Calculated properties

| compound | system | method | distance between Te and Si [angstrom] |
|---|---|---|---|
| gaseous Te(SiH3)⁻ | singlet, anion of: (silyl)tellurium | ωB97X-D3(BJ) | 2.404 |